Calculated properties

Calculations on a C atom (in C16H36MgN4; bonded to 2 N and C; one of 2 alike) of reacted bis(N,N'-diisopropylacetamidinato)magnesium (turned into C16H36MgN4 (with H2 from the slab, on O)) on α-cristobalite SiO2 (101) with silanol number α_OH = 4.9 nm⁻² (single silanols) (surface coverage 0.61 nm⁻²) with r²SCAN+rVV10 (remark: other products may be lower) yield a shortest bond length C-N of 1.32 Å, a longest bond length C-N of 1.34 Å, a bond length C-C of 1.50 Å and a height above the adsorbate-free surface's top heavy atom of 2.5 Å.